1. alpha-Al2O3 [No. 167], Cu interstitial complexed with a Ca-for-Al substitution (Cu_i–Ca_Al), charge +1, spin 1/2, about C1 symmetry, nucleus: Cu with 6 O at 1.86 to 2.03 Å and 2 Al at 2.23 to 2.27 Å, part of the defect and with the most spin: HSE06 (remark: transition-metal guests' couplings missed their lab check; much of the isotropic part may be the PAW potential's error; the orbital term is left out, and may be large) principal ⁶³Cu hyperfine value (smallest in size) 368 MHz, principal ⁶³Cu hyperfine value (middle in size) -432 MHz, principal ⁶³Cu hyperfine value (largest in size) -536 MHz, core-polarization part of the isotropic ⁶³Cu hyperfine coupling -209 MHz